When Sn diffusion along the coincidence interface of Cu(111) with β-Si₃N₄(0001) (matched at 9:1 surface cells, rotated by 0°, Si3N4 strained by -0.3% and -0.3%) is calculated with RPBE (remark: the same calculation in r2SCAN missed its lab check; an idealized interface; may depend on the cell's width), the activation energy in the easiest direction minus the bulk value is 0.04 eV and the difference between grain-boundary and bulk activation energies plus segregation energy (lowest-barrier direction) is -0.38 eV.